- Cu(111) (clean) vs. a-SiO₂ (4.1 OH nm⁻²), initial uptake of tetrakis(tert-butoxo)hafnium after the inhibitor (dimethylamino)trimethylsilane (100 Pa; a layer with a one-molecule gap in each cell wherever it stays), precursor pressure of 10 Pa: transition-state theory on optB88-vdW//r2SCAN+rVV10 (no better than guessing on published processes) (remark: r2SCAN+rVV10 missed its lab check on sticking probabilities; first steps on ideal surfaces, not a film's selectivity; one patch of a glass that a learned potential made; the limits are for a further step that takes 1 s or no time; the slab has a lower form; this approach missed its lab check on selectivity; uptake on SiO2 may be too high) minimum log10 ratio of the uptake rate on Cu(111) to that on SiO₂ at 250 °C -0.5, upper limit of log10(R_Cu(111)/R_SiO₂) for uptake at 250 °C 2.5